## CuRhCl₄ [P1̄]
r2SCAN+rVV10 results
shortest Cu–Cl bond length: 2.21 Å
shortest Rh–Cl bond length: 2.33 Å

## Ca₂Mg₂Cu₃ [C2/m]
DFT-r2SCAN results
real part of the dielectric function at 633 nm: -12
imaginary part of the dielectric function at 633 nm: 7.4